Computed values

According to r²SCAN, Hf3ZrAs2P2 (P3m1) has a volume-normalized absorption cross section of a small nanosphere in water (400–700 nm) of 16 μm²/μm³ and a volume-normalized absorption cross section of a small nanosphere in water (700–1350 nm) of 5.3 μm²/μm³. According to r²SCAN, BaNi₂P₂ (Fddd, No. 70) has a volume-normalized absorption cross section of a small nanosphere in water (400–700 nm) of 30 μm²/μm³ and a volume-normalized absorption cross section of a small nanosphere in water (700–1350 nm) of 7.4 μm²/μm³.